Calculated properties

the Ni-Pd compound NiPd₅ (C2/m) was studied in r²SCAN, where its net magnetic moment equals 0.43 μB/atom. Ba₃CaGeN₄ (P2₁2₁2₁) was studied in r²SCAN, where its net magnetic moment equals 0.00 μB/atom. Within r2SCAN+rVV10, Cu₂PSe₄F (I4/mmm) is found to have a density of 5.69 g/cm³, an energy above competing phases of 257 meV/atom, a cohesive energy of 3.24 eV/atom and a states at Fermi level of 0.26 per eV per atom. Within r²SCAN, iron palladium silicide (FePd₃Si₂) (P2₁/m) is found to have a density of 8.78 g/cm³, an energy above competing phases of 69 meV/atom, a cohesive energy of 4.89 eV/atom and a states at Fermi level of 0.20 per eV per atom.